DFT results

Compound  expt.  Method  Electronic DOS in a window of about ±0.2 eV centered on the Fermi energy [states/eV per atom]  Average electron speed at the Fermi level [10⁵ m/s]  Voigt–Reuss–Hill shear modulus [GPa]  Hill-averaged Young's modulus [GPa]  Elastic stiffness c11 [GPa]  Elastic stiffness c12 [GPa]
L21-TiNi2Al  TiNi2Al (phase not stated): Young's modulus 262.3 GPa (reaction phase in brazed joint, nanoindentation)  r²SCAN  0.817  3.235  73.72  194.8  239.2  152.1